Within PBEsol (partly with r²SCAN force constants) + T-matrix and Boltzmann transport, a substitutional W impurity at the C site in β-carborundum (q = +4, W relaxed into a vacancy–W_i-like complex, phonon–electron scattering omitted, n_def = 1 × 10^20 cm^-3) (remark: the same calculation in r2SCAN missed its lab check on dopants that give free carriers; the defect's scattering is probably a little low) is found to have a mean phonon-defect scattering rate from the force-constant change alone (2 THz) of 2.0 ns⁻¹, a mean phonon-defect scattering rate from the force-constant change alone (3 THz) of 22 ns⁻¹, a mean phonon-defect scattering rate from the force-constant change alone (4 THz) of 260 ns⁻¹, a mean phonon-defect scattering rate from the force-constant change alone (6 THz) of 110 ns⁻¹, a mean phonon-defect scattering rate from the force-constant change alone (8 THz) of 210 ns⁻¹ and a mean phonon-defect scattering rate from the force-constant change alone (12 THz) of 250 ns⁻¹.